Hf0.5Zr0.5O2:Ga (Pca2₁, 6.25% cation-site substitution, 1.56% of O sites vacant for charge balance), (001)-oriented film at -3% epitaxial strain, biaxial, one Hf15Zr15Ga2O63 special quasirandom structure, uniform switching through the t-phase / PBEsol (remark: the same calculation in r2SCAN+rVV10 missed its lab check; real films switch at far lower fields) / intrinsic coercive field from max. dE/dP along the path, forward switching: 10.3 MV/cm / E_c,int from the path's maximum slope, backward direction: 9.2 MV/cm
gaseous Hf(SMe)4, name: tetrakis(methanethiolato)hafnium / ωB97M-V//ωB97X-D3(BJ) (remark: not checked against measurements) / vertical IE: 8.86 eV / first adiabatic ionization energy: 8.25 eV / vertical first electron affinity: 0.43 eV / adiabatic electron affinity: 1.02 eV / E(neutral) − E(anion) at the anion's equilibrium geometry: 1.39 eV
beta-Si3N4, C_N defect, charge -1, Cs symmetry, atom: the defect's C, with 3 Si as neighbours / r2SCAN / single-atom spring constant k_max along the stiffest direction with all other atoms clamped: 50.7 eV/Å² / self-force constant along the middle principal axis with the rest of the lattice frozen: 42.0 eV/Å² / self-force constant along the softest principal axis with the rest of the lattice frozen: 6.65 eV/Å²
amorphous In-Ga-Zn oxide (In:Ga:Zn = 4:2:3), O atom (bonded to 2 In and 1 Ga; 3.27 Å from the defect) at an O vacancy holding two H (charge 0; as two H on metals; the missing O was bonded to 4 In; nearest metals In at 2.1 Å, In at 2.2 Å, In at 2.6 Å, In at 2.6 Å and In at 3.3 Å) / LAK on r2SCAN geometries (remark: such values missed their lab check; a learned potential made the glass) / ¹⁷O QCC (C_Q): 3.70 MHz
a-SiO2 surface, OH coverage 4.1 nm⁻², etch step (*O)2SiF2 + HF(g) → (*O)SiF3 + *OH (HF breaking the Si-O back bond; once the site has reacted with 1 HF), starting geometry around one Si atom: Si-F bonds of 1.57 and 1.58 Å, Si-O bonds of 1.59 and 1.61 Å, in a cell of 1.45 nm² / HSE06-D3(BJ)//r2SCAN+rVV10 (remark: not checked against measurements; one patch of a glass that a learned potential made; one site of one small amorphous model; the surface is metastable, as it has a lower form) / reactant adsorption energy before reaction (negative means binding): -0.61 eV / reaction energy from the separated reactants to the product: -0.58 eV
gas-phase dissociative ionization e⁻ + GaH(OMe)2 → GaH(OMe) + OCH3⁺ (rearranged) + 2 e⁻ / PBE0-D3(BJ)//ωB97X-D3(BJ) (remark: not checked against measurements) / thermochemical threshold at 0 K: 10.99 eV
the reaction SiHCl2* → SiHCl* + Cl* on Si-terminated TaSi2(10-12) / optB88-vdW//rev-vdW-DF2 (remark: the same calculation in rev-vdW-DF2 missed its lab check) / E_a from the adsorbed reactant: 0.33 eV
cleavage of the Si–O bond by aqueous F⁻ in the Si(OSiH3)F2-OSiH3 cluster model of SiO2, 3 additional explicit water molecules, 1 M etchant, associative mechanism / PBE0-D3(BJ)/SMD//B3LYP-D4 (remark: this method missed its lab check; the change with temperature is unreliable) / log10 of the Eyring rate constant per bond (s⁻¹) at 80 °C and 1 M etchant: 2.9
sub-stoichiometric tetragonal Hf0.25Zr0.75O2 (P42/nmc) with 4.69% uncompensated vacancies on O sites, fully relaxed Zr24Hf8O61 supercell, one special quasi-random structure / HSE06 (remark: not checked against measurements) / min(a_pc, b_pc, c_pc): 5.060 Å / intermediate pseudocubic lattice parameter: 5.067 Å / longest pseudocubic lattice parameter: 5.180 Å
a parallel bilayer of WSe2 in AbA BcB stacking, at +2% biaxial strain, sites lettered from the bottom, anions in capitals / r2SCAN+rVV10 (remark: not checked against measurements) / areal density of electrons transferred from the bottom to the top layer: 1.66 ×10¹² cm⁻²
InGaZnO4 in the amorphous state, Ga atom (bonded to 4 O; 2.42 Å from the defect) at interstitial H (charge +1; as a hydroxyl; nearest metals Zn at 2.3 Å, Ga at 2.4 Å, Zn at 2.8 Å, In at 3.0 Å and Ga at 3.1 Å) / r2SCAN (remark: such values missed their lab check; a learned potential made the glass; the structure isn't a minimum in HSE06; includes a lasting rearrangement of the glass) / ⁷¹Ga quadrupolar coupling constant C_Q: -2.1 MHz / EFG asymmetry parameter η: 0.41
titanium aluminum nitride TiAlN2 (space group I41/amd, no. 141), O bound to the N vacancy, O adjacent to 3 Al and 3 Ti / r2SCAN+rVV10 on rescaled r2SCAN geometries (remark: not checked against measurements) / binding energy E_b between the vacancy and the O interstitial (zero-point vibrations omitted, positive if binding is favourable): 6.49 eV / E_b(O–vacancy) for interstitial O (positive = bound, incl. r²SCAN ZPE): 6.50 eV
dissociation of adsorbed SiH3F into adsorbed SiH3 and an adsorbed F atom on Ni-terminated δ-Ni2Si(100) (axes b < a < c) / rev-vdW-DF2 (remark: not checked against measurements) / reaction energy with each species adsorbed separately: 0.21 eV
a Si dangling bond (backed by two N and one O) near the interface of Si2N2O on Si(001), 3.5 Å into the amorphous Si2N2O from interface 1, total charge 0, reaction: Si-H + H2O → Si-OH + H2 / RPBE (remark: one path at one site in one model; not checked against measurements) / E_a (forward): 1.56 eV / E_a,rev: 1.58 eV / reaction energy ΔE_r (E_FS − E_IS): -0.02 eV
pair of neutral Pd and Pb atoms in vacuum, in the lowest electronic state located / scalar-relativistic r2SCAN / E(next) − E(lowest) for the electron configurations found at R = 1.4 Å: 0.16 eV / E(next) − E(lowest) for the electron configurations found at R = 1.5 Å: 0.37 eV / E(next) − E(lowest) for the electron configurations found at R = 1.6 Å: 0.04 eV / E(next) − E(lowest) for the electron configurations found at R = 1.8 Å: 0.45 eV / E(next) − E(lowest) for the electron configurations found at R = 2 Å: 0.60 eV / E(next) − E(lowest) for the electron configurations found at R = 2.2 Å: 0.56 eV
bare Ru(0001) slab, one impact of a neutral 25 eV H atom, incidence: normal, aim offset: 0.1 Å from the highest Ru, impact parameters: 0.10 Å (Ru, top) and 1.48 Å (Ru, 2.0 Å below top), slab: 0 K, depth origin: highest host atom (negative = above) / r2SCAN molecular dynamics (remark: the pseudopotentials make the closest collision's repulsion too high; one trajectory, not a mean; leaves out the loss to the electrons, which may be larger) / instantaneous penetration depth of the projectile at 5.3 fs: -1.84 Å / instantaneous penetration depth of the projectile at 6.2 fs: -2.43 Å